Simulation summary

With binary-encounter-Bethe (BEB) theory on G0W0 levels//ωB97X-D3(BJ), we obtain for gaseous SiHMe3 (name: trimethylsilane) (remark: not checked against measurements) a total electron ionization cross section at 100 eV of 12.9 Å², a total electron ionization cross section at 200 eV of 9.92 Å², a total electron ionization cross section at 500 eV of 5.66 Å² and a total electron ionization cross section at 1000 eV of 3.39 Å².

Calculations on the gas-phase dissociation PMe2(NiPr2)⁺ → PMe(NiPr2)⁺ + CH3 with ωB97M-V//ωB97X-D3(BJ) (remark: not checked against measurements) yield an energy of dissociation at 0 K of 1.84 eV.

Calculations on the reaction AlH(CH3)2* → Al(CH3)2* + H* on Al-terminated θ-CuAl2(001) precovered with 1.1 iPr-amd per nm² (1.83 nm² cell, iPr-amd: N,N'-diisopropylacetamidinate) with harmonic transition-state theory on RPBE//rev-vdW-DF2 yield a log10 of the forward rate constant in s⁻¹ at 200 °C of 9.2, a log10 of the forward rate constant in s⁻¹ at 300 °C of 9.9, a log10 of the forward rate constant in s⁻¹ at 400 °C of 10.4, a log₁₀(k_−1/s⁻¹), reverse step, per site with θ = 1 for each reacting adsorbate, T = 300 °C of 12.0 and a log10 of the reactive sticking probability at 300 °C, assuming no blocking by the layer of -3.3.

With rev-vdW-DF2, we obtain for the band of the O-H stretch of hydrogen-bonded OH bonded to Hf and Si (one mode per cell) at the reacting site after the step O-H* + HfCl4 → O-HfCl3* + HCl on α-quartz SiO2(0001), geminal silanol density 9.7 nm⁻² (A_cell = 1.4 nm²) (remark: such values missed their lab check in r2SCAN+rVV10; the product may have lower forms) a harmonic wavenumber of 3106 cm-1.

Calculations on dicobalt hexacarbonyl tert-butylacetylene adsorbed on fluorinated bixbyite Y2O3(111), with 3.1 bridging F per nm² (adsorbed without dissociation, 0.52/nm²) with r2SCAN+rVV10 (remark: a bond of the surface opens) yield a closest bonding distance of adsorbate Co to surface Y of 3.38 Å, a closest bonding distance of adsorbate C to surface Y of 2.73 Å, a closest bonding distance of adsorbate O to surface Y of 2.36 Å, a closest bonding distance of adsorbate C to surface O of 1.26 Å, a largest Δd(C-O) on adsorption of 0.199 Å and a largest Δd(Co-C) on adsorption of 0.153 Å.

Calculations on the band of the C-O stretch of O bonded to C and two W (the lower in wavenumber of 2 such; one mode per cell) at the reacting site after the step Mo(CO)6 → Mo(CO)5* + CO* on W(110) (clean) (A_cell = 1.1 nm²) with rev-vdW-DF2 (remark: not checked against measurements; the product may have lower forms) yield an out-of-plane IR intensity per cell of 0.6 km/mol.

Calculations on the reaction AlH3(N(CH3)3)* → AlH3* + N(CH3)3* on Al-terminated Al3Ti(110) precovered with 17.1 Al per nm² (lateral cell area: 1.4 nm²) with optB88-vdW//rev-vdW-DF2 (remark: the same calculation in rev-vdW-DF2 missed its lab check on clean surfaces' barriers) yield an Ea from the adsorbed reactant of 0.75 eV, a TS energy vs. gas-phase reactant of -0.11 eV and a ΔΔE_TS (covered − clean, each vs. gas phase) of 0.73 eV.

Calculations on a Be–vacancy defect pair (Be_B–V_As) in cubic boron monoarsenide (charge 0, atom: Be with 3 As at 2.18 Å, part of the defect) with HSE06 ΔSCF on r2SCAN geometries (remark: such values missed their lab check, which had only other elements; one k-point can split like atoms by about 0.3 eV) yield a Be 1s XPS chemical shift vs. Be on the B site (q = -1) of 1.79 eV.

With TASK, we obtain for O vacancy with added N near the amorphous Al2O3/amorphous InGaZn4O7 interface (0.2 Å deep in a-Al2O3, measured from interface 1) (remark: one site in one model; the glass itself may hold the carrier; the defect moves or rebonds away from this site; includes a wider rearrangement of the stack; the same calculation in HSE06 missed its lab check) a Fermi level above the amorphous InGaZn4O7 VBM at which charge states +4 and +2 have equal formation energy of 0.08 eV.

Calculations on the breaking of the Si-O bond by H2O attack on Si(CH3)(OH)2-OSiH3 (a molecular model of low-k organosilicate) in aqueous media (in neat water with 4 additional explicit waters, associative route) with LC-ωPBE-D3(BJ)/SMD//B3LYP-D4 (remark: this method missed its lab check) yield a ΔGRC relative to isolated reactants (T = 25 °C) of 14.2 kJ mol⁻¹, a ΔG_TS1 vs. isolated reactants (Si–O bond making plus 2 H transfers, T = 25 °C) of 97.3 kJ mol⁻¹, a ΔG of the adduct intermediate with respect to the separate reactants at 25 °C of 98.4 kJ mol⁻¹, a ΔG(separated reactants → TS2) for Si–O bond cleavage with transfer of hydrogen at 25 °C of 101.3 kJ mol⁻¹ and a ΔG of the product complex vs. separated reactants (25 °C) of 28.3 kJ mol⁻¹.

With r²SCAN, we obtain for interstitial H near the interface of amorphous La2O3 on amorphous SiO2 (1.8 Å into the amorphous La2O3 from interface 2, bonded to 1 O at charge +1, bonded to 3 La at charge -1) (remark: one site in one model; includes a wider rearrangement of the stack; the H stays a proton, with its electrons on the stack's own atoms; not converged with the cell's size; the same calculation in HSE06 missed its lab check) a defect effective U parameter centered on charge state 0 of -2.31 eV.

With HSE06-D3//r2SCAN+rVV10, we obtain for Ta(NMe2)5 adsorbed on hydroxylated β-Ga2O3(010), with 5.8 terminal OH and 5.8 bridging OH per nm² (adsorbed without dissociation, 0.73/nm²) (remark: not checked against measurements) an adsorption energy E_ads (negative = exothermic) of -1.10 eV.

Calculations on an In–vacancy defect pair (In_Ga–V_N) in wurtzite gallium mononitride [P63mc, no. 186] (charge 0, spin 1/2, about Cs symmetry, nucleus: N with 4 Ga at 1.94 to 1.95 Å, 5.05 Å from the atom with the most spin, mean of 2 alike) with HSE06 yield an a_iso(¹⁴N) of 21.1 MHz, a ¹⁴N anisotropic hyperfine constant b (A∥ = a + 2b) of 1.88 MHz, a ¹⁴N NQCC of 0.19 MHz, an electric field gradient asymmetry parameter of 0.27, a site spin magnetisation (Voronoi-cell integration) of 0.043 electrons and a PAW-sphere s spin population of the atom of 0.007 electrons.

With HSE06 on r2SCAN geometries, we obtain for an O atom (bonded to 2 Ga and 1 Zn at 1.81 to 1.95 Å) in a-Ga-Zn-O (cation ratio Ga:Zn = 5:1) (defect-free, melt-quenched sample 7) (remark: such values missed their lab check; a learned potential made the glass) a ¹⁷O quadrupolar coupling constant C_Q of 6.45 MHz.

With r2SCAN+rVV10//rev-vdW-DF2, we obtain for PH3 on Si-terminated Mo5Si3(110) (remark: the same calculation in rev-vdW-DF2 missed its lab check) an E_ads (negative if bound) of -1.56 eV.

Calculations on an O atom (bonded to 2 Ga and 1 Zn at 1.82 to 2.01 Å) (the lower in coupling of 2 such) in a-Ga-Zn-O (cation ratio Ga:Zn = 2:1) (defect-free, melt-quenched sample 7) with r²SCAN (remark: such values missed their lab check; a learned potential made the glass) yield a ¹⁷O quadrupolar coupling constant C_Q of -3.69 MHz and a quadrupolar asymmetry parameter ηQ of 0.84.

With r²SCAN, we obtain for a Hf–Li defect pair (Hf_Al–Li_Al) in wurtzite aluminium nitride (most stable configuration of each charge state) (remark: not checked against measurements) a lowest principal elastic dipole moment at charge -1 and EF = Ev (positive sign: defect expands the lattice) of -1.6 eV, a second-largest principal value of the elastic dipole tensor Pij at q = -1 with the Fermi level at the valence band edge (positive sign for expansion) of 20.1 eV and an elastic dipole tensor, max. principal value (q = -1, EF at VBM, > 0 for expansion) of 21.9 eV.

With rev-vdW-DF2, we obtain for Me3Ga adsorbed on adsorbate-free Re(0001) (coverage 0.95 per nm², reacted: split into GaCH3 (on Re) and 2 × CH3 (on Re), 2 Ga-C bonds opened) (remark: the same calculation in r2SCAN+rVV10 missed its lab check; other products may be lower) an energy of reactive adsorption from the gas phase, negative for exothermic adsorption of -3.23 eV.

With PBEsol on rescaled r2SCAN geometries, we obtain for C interstitial migration in tantalum heminitride [P-31m, no. 162] (in its equilibrium configuration C kicks out a host N atom and occupies its site) (remark: not checked against measurements; the lowest interstitial has a host atom off its site, which may take a high barrier to reach; in the undisturbed crystal it would dissolve less, bind to vacancies more strongly and perhaps move faster; reaching this path from the most stable site may cost more) a 3D migration energy barrier Em without zero-point correction of 3.81 eV and an activation energy for three-dimensional migration including r2SCAN zero-point energy of 3.76 eV.

With PBEsol on HSE06 geometries, we obtain for a Cl–O defect pair (Cl_O–O_i) in monoclinic zirconium(IV) oxide [P21/c, no. 14] (charge -2, spin 1/2, on the O site with 3 Zr at a mean 2.09 Å, about C1 symmetry, nucleus: Zr with 6 O at 2.11 to 2.28 Å and 1 Cl at 2.48 Å, with the most spin) (remark: hardly checked against measurements for such a metal; the orbital term is left out, and may be large; the isotropic part lacks core polarization) an axial hyperfine parameter b of ⁹¹Zr (defined by A∥ = a + 2b) of 9.12 MHz.

With r2SCAN+rVV10, we obtain for single Rh atom on freestanding pristine monolayer PtSe2 in the 1T phase (remark: this method missed its lab check; may not be converged; at its deepest site the atom has taken the place of one Pt, which it pushed off) a binding strength at the deepest site, measured from the isolated atom (positive if bound) of 3.16 eV and an E_f at the lowest-energy site (μ_Rh = bulk Rh) of 2.63 eV.

With r2SCAN+rVV10 on rev-vdW-DF2 geometries, we obtain for an ordered monolayer of the carboxylic acid C12H22O2 (R-COOH → RCOO* + ½ H2, R = undec-10-enyl) on unmodified gold (111) (grafting density 3.92 molecules/nm², 2 per simulation cell) (remark: not checked against measurements; without the herringbone reconstruction) a per-molecule reaction energy ΔEr (from the uncoated surface and gaseous reactant, ΔEr < 0 favorable) of -0.61 eV and a surface work function prior to functionalisation of 5.30 eV.

With HSE06-D3(BJ)//r2SCAN+rVV10, we obtain for the reaction C(CH3)3* → H* + CH2C(CH3)2(g) (β-hydride elimination; the group's β H atom goes to the As atom that bore the alkyl) at two atoms of one trimer (As-C(CH3)3 and bare As) on otherwise clean GaAs(111)B-2×2 (lateral cell area of 1.66 nm²) (remark: not checked against measurements; other bonds change too) an Ea from the start of the path of 1.44 eV and a ΔE‡_rev (adsorbed products) of 0.59 eV.

With ωB97X-D3(BJ), we obtain for the gas-phase proton-transfer reaction Ti(CH3)Cl3 + H2O2 → Ti(CH3)(OOH)Cl2 + HCl an entropy of activation at 298 K and 1 bar (singlet pathway, from separated reactants) of -169.3 J/(mol K) and a ΔZPE‡ (singlet, relative to separated reactants) of -5.6 kJ mol⁻¹.